According to r2SCAN+rVV10, HgCu$_2$SiS$_4$ [Pmn2$_1$, orthorhombic] has a total magnetic moment per atom of 0.00 μ_B/atom. At the r2SCANh level, Ca7HgNb16O32 [Cm] shows a total magnetic moment per atom of 0.00 μ_B/atom. According to r2SCANh, HfTi16Sn7O48 [C2/m] has a total magnetic moment per atom of 0.00 μ_B/atom. At the r2SCAN meta-GGA level, GaBiO$_3$ [R3c, rhombohedral] shows a total magnetic moment per atom of 0.00 μ_B/atom.